Computed values

## porous organosilica glass (SiCOH) with Me/Si = 2/3 (simulation cell: Si27C18O45H54), reaction Si-O + HCl → Si-Cl + H-O of one molecule with one Si-O bond, on average for 3 bonds taken as representative
r2SCAN+rVV10 results
remark: barely checked against measurements; the glass is a bond-switching model; probably about 0.2 eV too low, to judge by coupled cluster on molecules
energy of the transition state with respect to the separated reactants (free molecule and glass): 1.20 eV
barrier height from the molecule's lowest-energy configuration adjacent to the bond: 1.59 eV

## amorphous Si3N4 with surface densities of 4.3 NH2 and 4.3 NH per nm², reaction [C6H4N3]* + MoO2Cl2 → Cl* + [C6H4N3]MoO2Cl at a full inhibitor layer of benzotriazole (bound by benzotriazole + NH2* → C6H4N3* + NH3; 3.4 per nm²), lateral cell area: 1.16 nm²
HSE06-D3(BJ)//r2SCAN+rVV10 results
remark: not checked against measurements; an unconfirmed saddle; its edge-sharing tetrahedra may be unusually reactive; one patch of a glass that a learned potential made; the slab has a lower form
transition-state level, with the zero of energy at the separated reactants: 0.62 eV
ΔE‡ (from the adsorbed state): 1.57 eV

## H-covered Si(111) with one adatom bound to each topmost Si, etch step (*Si)3Si• + BCl3(g) → (*Si)3SiCl + BCl2(g) (the dangling bond taking Cl from BCl3), periodic slab with a lateral area of 1.15 nm²
HSE06-D3(BJ)//r2SCAN+rVV10 with a CCSD(T) cluster correction results
remark: this method missed its lab check on barriers; semilocal DFT tends to lower or remove radicals' barriers
transition-state energy minus the sum of the isolated reactant energies: 0.81 eV
reverse barrier from the adsorbed products: 0.26 eV

## W (110), bare, reaction [I]* + HfCl4 → Cl* + [I]HfCl3* at a full inhibitor layer of iodoethane (bound by EtI → C2H4* + I* + ½ H2; 2.7 per nm²), less one molecule per cell,, lateral cell area: 1.48 nm²
optB88-vdW//r2SCAN+rVV10 results
remark: not checked against measurements; the reference layer relaxed to a lower form
transition-state level, with the zero of energy at the separated reactants: -1.37 eV
ΔE‡ (from the adsorbed state): 0.24 eV
reaction energy with the products still adsorbed, referenced to the separated reactants: -1.93 eV
ΔEr for non-interacting reactants going to non-interacting products: 1.20 eV

## Ru (0001), bare, reaction Ru(PhEt)(Et-chd) → Ru(PhEt)* + Et-chd* (Ru(PhEt)(Et-chd) = (1-ethyl-1,4-cyclohexadiene)(ethylbenzene)ruthenium) at a full inhibitor layer of butanethiol (bound by BuSH → C4H9S* + ½ H2; 5.7 per nm²), lateral cell area: 1.57 nm²
optB88-vdW//r2SCAN+rVV10 results
remark: not checked against measurements; a surface atom is drawn up, over an unknown barrier; from a constrained structure, not a true saddle; its electronic state is in doubt
transition-state level, with the zero of energy at the separated reactants: 6.67 eV
ΔE‡ (from the adsorbed state): 7.42 eV
increase in TS energy caused by the inhibitor, relative to the uninhibited surface, each at its best site: 8.49 eV

## Cu (111), bare, reaction HfCl4 → HfCl3* + Cl* at a full inhibitor layer of acetylacetone (enol) (bound by Hacac → C5H7O2* + ½ H2; 2.7 per nm²), lateral cell area: 1.48 nm²
r2SCAN+rVV10 results
remark: not checked against measurements; the inhibitors move aside, over an unknown barrier
transition-state level, with the zero of energy at the separated reactants: -1.98 eV
ΔE‡ (from the adsorbed state): 0.17 eV
increase in TS energy caused by the inhibitor, relative to the uninhibited surface, each at its best site: -0.87 eV
reaction energy with the products still adsorbed, referenced to the separated reactants: -2.76 eV

## borophosphosilicate glass with three B and two P to 14 Si (modelled as Si28B6P4O75), reaction Si-O + H2O → Si-OH + H-O of one molecule with one Si-O bond, at one 1.64 Å bond picked as typical, with the attacked Si bonded to 4 O, and the leaving O to 2 Si at an angle of 128° to the bond
rev-vdW-DF2 on r2SCAN+rVV10 geometries results
remark: barely checked against measurements; the glass is a bond-switching model; probably about 0.2 eV too low, to judge by coupled cluster on molecules; a higher saddle may lie on the way
energy of the transition state with respect to the separated reactants (free molecule and glass): 1.17 eV
barrier height from the molecule's lowest-energy configuration adjacent to the bond: 1.64 eV

## a-SiO2 (4.1 OH/nm²), reaction O-[C6H15Si]* + MoCl5 → O-MoCl4* + [C6H15Si]Cl at a full inhibitor layer of (tert-butyl)(dimethylamino)dimethylsilane (bound by SiMe2(tBu)(NMe2) + H* → SiC6H15* + C2H7N; 2.1 per nm²), lateral cell area: 1.45 nm²
r2SCAN+rVV10 results
remark: not checked against measurements; a higher saddle may lie on the way; one patch of a glass that a learned potential made; the slab has a lower form
transition-state level, with the zero of energy at the separated reactants: 2.44 eV
ΔE‡ (from the adsorbed state): 3.15 eV

## amorphous Si40O40N18C10H14 cell representing SiOCN with 11 at.% H, reaction Si-N + HF → Si-F + H-N of one molecule with one Si-N bond, attack at Si bearing 2 O and 2 N, one 1.72 Å bond chosen as representative, leaving N attached to 3 Si with its other bonds 118° and 118° from it
rev-vdW-DF2 on r2SCAN+rVV10 geometries results
remark: barely checked against measurements; the glass is a bond-switching model; other bonds change too; probably about 0.2 eV too low, to judge by coupled cluster on molecules; the highest of 2 saddles; the attacked bond doesn't fully break
energy of the transition state with respect to the separated reactants (free molecule and glass): 1.20 eV
barrier height from the molecule's lowest-energy configuration adjacent to the bond: 1.38 eV

## Mo (110), bare, reaction Ru(EtCp)2 → C14H17Ru* + H* (by C-H scission; Ru(EtCp)2 = bis(ethylcyclopentadienyl)ruthenium) at a full inhibitor layer of acetic acid (bound by AcOH → C2H3O* + O* + ½ H2; 3.9 per nm²), lateral cell area: 1.54 nm²
r2SCAN+rVV10 results
remark: not checked against measurements
transition-state level, with the zero of energy at the separated reactants: 0.72 eV
ΔE‡ (from the adsorbed state): 1.75 eV
increase in TS energy caused by the inhibitor, relative to the uninhibited surface, each at its best site: 3.81 eV
reaction energy with the products still adsorbed, referenced to the separated reactants: -0.19 eV

## a-Al2O3 (7.2 OH/nm²), reaction [C3H4F3S]* + MoCl5 → Cl* + [C3H4F3S]MoCl4 at a full inhibitor layer of CF3C2H4SH (bound by CF3C2H4SH + OH* → C3H4SF3* + H2O; 2.7 per nm²), less one molecule per cell,, lateral cell area: 1.11 nm²
rev-vdW-DF2//r2SCAN+rVV10 results
remark: not checked against measurements; from a constrained structure, not a true saddle; one patch of a glass that a learned potential made; the products lie above the transition state; the slab has a lower form
transition-state level, with the zero of energy at the separated reactants: -1.23 eV

## hydroxylated monoclinic ZrO2(-111), with 4.5 bridging OH per nm², reaction [C5H13O2Si]* + HfCl4 → Cl* + [C5H13O2Si]HfCl3* at a full inhibitor layer of trimethoxy(propyl)silane (bound by Si(nPr)(OMe)3 + H* → SiC5H13O2* + CH4O; 2.3 per nm²), less one molecule per cell,, 1.33 nm² cell
r2SCAN+rVV10 results
remark: not checked against measurements
transition-state level, with the zero of energy at the separated reactants: 0.02 eV
ΔE‡ (from the adsorbed state): 3.22 eV

## a-TiO2 (4.1 OH/nm²), reaction [C5H13O2Si]* + Ru(tmm)(CO)3 → [C5H13O2Si]Ru(tmm)(CO)2* + CO (Ru(tmm)(CO)3 = tricarbonyl(trimethylenemethane)ruthenium) at a full inhibitor layer of trimethoxy(propyl)silane (bound by Si(nPr)(OMe)3 + H* → SiC5H13O2* + CH4O; 2.0 per nm²), lateral cell area: 1.46 nm²
r2SCAN+rVV10 results
remark: not checked against measurements; an unconfirmed saddle; one patch of a glass that a learned potential made
transition-state level, with the zero of energy at the separated reactants: 1.05 eV
ΔE‡ (from the adsorbed state): 1.71 eV

## clean NiAl (110) facet, reaction Hf(NMe2)4 → Hf(NMe2)3* + NMe2* (Hf(NMe2)4 = tetrakis(dimethylamido)hafnium) at a full inhibitor layer of aniline (bound by aniline → C6H6N* + ½ H2; 4.3 per nm²), lateral cell area: 0.92 nm²
rev-vdW-DF2//r2SCAN+rVV10 results
remark: not checked against measurements; from a constrained structure, not a true saddle; its electronic state is in doubt; the inhibitors move aside, over an unknown barrier
transition-state level, with the zero of energy at the separated reactants: 4.26 eV
ΔE‡ (from the adsorbed state): 4.94 eV
increase in TS energy caused by the inhibitor, relative to the uninhibited surface, each at its best site: 5.67 eV

## hydrogenated amorphous silicon carbonitride (SiCN:H) with 39% H (modelled as Si36N22C28H54), reaction Si-H + HF → Si-F + H2 of one molecule with one Si-H bond, at one 1.47 Å bond picked as typical, with the attacked Si bonded to 1 H and 3 N, and the leaving H to 1 Si
r2SCAN on r2SCAN+rVV10 geometries results
remark: barely checked against measurements; the glass is a bond-switching model; probably about 0.2 eV too low, to judge by coupled cluster on molecules
energy of the transition state with respect to the separated reactants (free molecule and glass): 1.25 eV
barrier height from the molecule's lowest-energy configuration adjacent to the bond: 1.60 eV

## amorphous Si2N2O, reaction Si-O + H2O → Si-OH + H-O of one molecule with one Si-O bond, at one 1.63 Å bond picked for a low transition state, with the attacked Si bonded to 3 O and 1 N, and the leaving O to 2 Si at an angle of 120° to the bond
r2SCAN on r2SCAN+rVV10 geometries results
remark: barely checked against measurements; a learned potential made the glass; probably about 0.2 eV too low, to judge by coupled cluster on molecules; the attacked bond doesn't fully break
energy of the transition state with respect to the separated reactants (free molecule and glass): 0.12 eV
barrier height from the molecule's lowest-energy configuration adjacent to the bond: 0.55 eV

## Si0.5Ge0.5(100)-2×1 surface with one hydrogen atom bonded to each end of every dimer, reaction Ge-H* + GeH4 → Ge-GeH3* + H2, lateral cell area: 1.22 nm²
ωB97M-V//r2SCAN+rVV10 with a CCSD(T) cluster correction results
remark: r2SCAN+rVV10 missed its lab check on barriers; one random arrangement of the alloy
transition-state level, with the zero of energy at the separated reactants: 2.19 eV

## clean TiN (100) facet, reaction Mo(MeCp)(CO)2(NO) → O* + C8H7MoNO2* (Mo(MeCp)(CO)2(NO) = dicarbonyl(methylcyclopentadienyl)(nitrosyl)molybdenum) at a full inhibitor layer of bis(dimethylamino)dimethylsilane (bound by SiMe2(NMe2)2 → SiC4H12N* + C2H6N*; 1.1 per nm²), lateral cell area: 1.78 nm²
rev-vdW-DF2//r2SCAN+rVV10 results
remark: not checked against measurements; its electronic state is in doubt; the top may be a constrained point on the way into the layer
transition-state level, with the zero of energy at the separated reactants: -0.02 eV
increase in TS energy caused by the inhibitor, relative to the uninhibited surface, each at its best site: 1.73 eV

## amorphous SiO2 (OH/Si = 1/6, modeled as Si36O75H6), reaction Si-O + HCl → Si-Cl + H-O of one molecule with one Si-O bond, lowest-lying among such bonds considered
PBE0-D3(BJ) on r2SCAN+rVV10 geometries results
remark: barely checked against measurements; the glass is a bond-switching model; probably about 0.2 eV too low, to judge by coupled cluster on molecules; a higher saddle may lie on the way
energy of the transition state with respect to the separated reactants (free molecule and glass): 0.68 eV

## amorphous WO3 with 4.1 OH per nm² (a model of tungsten's native oxide), reaction O-H* + Hf(NMe2)4 → O-Hf(NMe2)3* + HNMe2 (Hf(NMe2)4 = tetrakis(dimethylamido)hafnium) at a full inhibitor layer of (dimethylamino)trimethylsilane (bound by SiMe3(NMe2) + H* → SiC3H9* + C2H7N; 2.7 per nm²), 1.46 nm² cell
r2SCAN+rVV10 results
remark: not checked against measurements; a surface atom is drawn up, over an unknown barrier; from a constrained structure, not a true saddle; one patch of a glass that a learned potential made; the true top may be higher
transition-state level, with the zero of energy at the separated reactants: 2.61 eV
ΔE‡ (from the adsorbed state): 3.29 eV
increase in TS energy caused by the inhibitor, relative to the uninhibited surface, each at its best site: 4.01 eV

## a-Ta2O5 (4.7 OH/nm²), reaction [C6H6N]* + Ru(tmm)(CO)3 → [C6H6N]Ru(tmm)(CO)2* + CO (Ru(tmm)(CO)3 = tricarbonyl(trimethylenemethane)ruthenium) at a full inhibitor layer of aniline (bound by aniline + OH* → C6H6N* + H2O; 3.9 per nm²), less one molecule per cell,, lateral cell area: 1.27 nm²
r2SCAN+rVV10 results
remark: not checked against measurements; from a constrained structure, not a true saddle; one patch of a glass that a learned potential made; the slab has a lower form
transition-state level, with the zero of energy at the separated reactants: 1.72 eV
ΔE‡ (from the adsorbed state): 2.35 eV

## a-HfO2 (6.7 OH/nm²), reaction Hf(NEtMe)4 → HfC12H32N4(H)* (in which the surface's O-H bond parts, with what it took from the surface in brackets; Hf(NEtMe)4 = tetrakis(ethylmethylamido)hafnium) at a full inhibitor layer of aniline (bound by aniline + OH* → C6H6N* + H2O; 4.2 per nm²), lateral cell area: 1.19 nm²
optB88-vdW//r2SCAN+rVV10 results
remark: not checked against measurements; a surface atom is drawn up, over an unknown barrier; an unconfirmed saddle; one patch of a glass that a learned potential made
transition-state level, with the zero of energy at the separated reactants: 0.82 eV
increase in TS energy caused by the inhibitor, relative to the uninhibited surface, each at its best site: 2.56 eV